DFT results

When ZnCu2La2 in Immm is calculated with BEEF-vdW, the density of states within about 0.2 eV of the Fermi level is 0.872 states/eV per atom.